DFT results

According to r2SCAN, Ba2 O18 Pt7 in P-1, triclinic has a B/G of 1.97, a longitudinal wave velocity of 4.95 km/s, a sound velocity v_T (shear mode) of 2.72 km/s, a v_m of 3.03 km/s, a Debye temp. of 393 K and a κ_min of 1.1 W m⁻¹ K⁻¹. At the r2SCAN+rVV10 level, Bi2 Na2 S6 U1 in C2/m, monoclinic shows a magnetic moment per atom of 0.00 μB per atom.